DFT results

a-SiO<sub>2</sub> with chemisorbed Mo(NtBu)2(NMe2) (OH: 4.1 nm⁻², bound through O, formed from Mo(NtBu)2(NMe2)2 + O-H* with HNMe2 released), reaction Mo(NtBu)2(NMe2)* + H2 → MoH(NtBu)(NHtBu)(NMe2)*, 1.45 nm² supercell, gas pressure 10 Pa
functional: transition-state theory on r2SCAN+rVV10
remark: not checked against measurements; one patch of a glass that a learned potential made; the slab has a lower form; with estimated vibrations
log10 of the prefactor of the reaction from the adsorbed state in s⁻¹ (250 °C): 10.2
log10 of the rate constant of the reaction from the adsorbed state in s⁻¹ (250 °C): -3.3

amorphous Al<sub>2</sub>O<sub>3</sub> film surface with an areal OH density of 7.2/nm², reaction O-H* + AlMe2(OiPr) → O-AlMe2* + iPrOH (AlMe2(OiPr) = isopropoxodimethylaluminium) at a full inhibitor layer of acetylacetone (enol) (bound by Hacac + OH* → C5H7O2* + H2O; 3.6 per nm²), 1.11 nm² supercell, gas pressure 10 Pa
functional: transition-state theory on r2SCAN+rVV10
remark: not checked against measurements; one patch of a glass that a learned potential made; the slab has a lower form; with estimated vibrations
log10 of the prefactor of the reaction from the adsorbed state in s⁻¹ (250 °C): 14.8
log10 of the rate constant of the reaction from the adsorbed state in s⁻¹ (250 °C): -7.2

bare (0001) face of ruthenium, reaction Ru(C6H6)(chd) → Ru(chd)* + C6H6* (Ru(C6H6)(chd) = (benzene)(1,3-cyclohexadiene)ruthenium) at a full inhibitor layer of bis(dimethylamino)dimethylsilane (bound by SiMe2(NMe2)2 → SiC6H17N2* + ½ H2; 1.9 per nm²), 1.57 nm² supercell, gas pressure 10 Pa
functional: transition-state theory on r2SCAN+rVV10
remark: not checked against measurements; a higher saddle may lie on the way; an unconfirmed saddle; the inhibitors move aside, over an unknown barrier; with estimated vibrations
log10 of the prefactor of the reaction from the adsorbed state in s⁻¹ (250 °C): 11.9
log10 of the rate constant of the reaction from the adsorbed state in s⁻¹ (250 °C): 3.2

amorphous HfO<sub>2</sub> film surface with an areal OH density of 6.7/nm², reaction Hf(NEtMe)4 → HfC12H32N4(H)* (in which the surface's O-H bond parts, with what it took from the surface in brackets; Hf(NEtMe)4 = tetrakis(ethylmethylamido)hafnium) at a full inhibitor layer of aniline (bound by aniline + OH* → C6H6N* + H2O; 4.2 per nm²), 1.19 nm² supercell, gas pressure 10 Pa
functional: transition-state theory on r2SCAN+rVV10
remark: not checked against measurements; a surface atom is drawn up, over an unknown barrier; an unconfirmed saddle; crowded by its periodic images; one patch of a glass that a learned potential made; with estimated vibrations
log10 of the prefactor of the reaction from the adsorbed state in s⁻¹ (250 °C): 9.4
log10 of the rate constant of the reaction from the adsorbed state in s⁻¹ (250 °C): -9.7

NH<sub>2</sub>/NH-terminated amorphous Si<sub>3</sub>N<sub>4</sub> (4.3 NH<sub>2</sub>/nm², 4.3 NH/nm²), reaction N-[C4H8O]* + Hf(NEtMe)4 → N-Hf(NEtMe)3* + [C4H8O]NEtMe* (Hf(NEtMe)4 = tetrakis(ethylmethylamido)hafnium) at a full inhibitor layer of butanal (bound by butanal → C4H8O*; 0.9 per nm²), 1.16 nm² supercell, gas pressure 10 Pa
functional: transition-state theory on r2SCAN+rVV10
remark: not checked against measurements; an unconfirmed saddle; crowded by its periodic images; its edge-sharing tetrahedra may be unusually reactive; one patch of a glass that a learned potential made; the slab has a lower form; with estimated vibrations
log10 of the prefactor of the reaction from the adsorbed state in s⁻¹ (250 °C): 11.1
log10 of the rate constant of the reaction from the adsorbed state in s⁻¹ (250 °C): -13.8

bare TiN(100) surface, reaction Ru(chd)(CO)3 → C9H7O3Ru* + H* (by C-H scission, on the surface's metal atoms; Ru(chd)(CO)3 = tricarbonyl(1,3-cyclohexadiene)ruthenium) at a full inhibitor layer of pyridine (bound by pyridine → C5H4N* + ½ H2; 4.5 per nm²), 1.78 nm² supercell, gas pressure 10 Pa
functional: transition-state theory on r2SCAN+rVV10
remark: not checked against measurements; from a constrained structure, not a true saddle; its electronic state is in doubt; with estimated vibrations
log10 of the prefactor of the reaction from the adsorbed state in s⁻¹ (250 °C): 12.3
log10 of the rate constant of the reaction from the adsorbed state in s⁻¹ (250 °C): -21.0

bare (110) face of tungsten, reaction Ru(tmm)(CO)3 → Ru(tmm)(CO)2* + CO* (Ru(tmm)(CO)3 = tricarbonyl(trimethylenemethane)ruthenium) at a full inhibitor layer of butylphosphonic acid (bound by BuPO3H2 → PC4H10O3* + ½ H2; 5.4 per nm²), 1.48 nm² supercell, gas pressure 10 Pa
functional: transition-state theory on r2SCAN+rVV10
remark: not checked against measurements; from a constrained structure, not a true saddle; the inhibitors move aside, over an unknown barrier; with estimated vibrations
log10 of the prefactor of the reaction from the adsorbed state in s⁻¹ (250 °C): 10.4
log10 of the rate constant of the reaction from the adsorbed state in s⁻¹ (250 °C): -67.2

amorphous TiO<sub>2</sub> film surface with an areal OH density of 4.1/nm², reaction O-H* + Hf(NMe2)4 → O-Hf(NMe2)3* + HNMe2 (Hf(NMe2)4 = tetrakis(dimethylamido)hafnium) at a full inhibitor layer of butylphosphonic acid (bound by BuPO3H2 + OH* → PC4H10O3* + H2O; 3.4 per nm²), less one molecule per cell,, 1.46 nm² supercell, gas pressure 10 Pa
functional: transition-state theory on r2SCAN+rVV10
remark: not checked against measurements; an unconfirmed saddle; one patch of a glass that a learned potential made; the reference layer relaxed to a lower form; with estimated vibrations
log10 of the prefactor of the reaction from the adsorbed state in s⁻¹ (250 °C): 13.1
log10 of the rate constant of the reaction from the adsorbed state in s⁻¹ (250 °C): 5.7

bare (111) face of copper, reaction [C2H3O2]* + Hf(NEtMe)4 → NEtMe* + [C2H3O2]Hf(NEtMe)3* (Hf(NEtMe)4 = tetrakis(ethylmethylamido)hafnium) at a full inhibitor layer of acetic acid (bound by AcOH → C2H3O2* + ½ H2; 6.7 per nm²), less one molecule per cell,, 1.48 nm² supercell, gas pressure 10 Pa
functional: transition-state theory on r2SCAN+rVV10
remark: not checked against measurements; an unconfirmed saddle; with estimated vibrations
log10 of the prefactor of the reaction from the adsorbed state in s⁻¹ (250 °C): 12.4
log10 of the rate constant of the reaction from the adsorbed state in s⁻¹ (250 °C): -1.6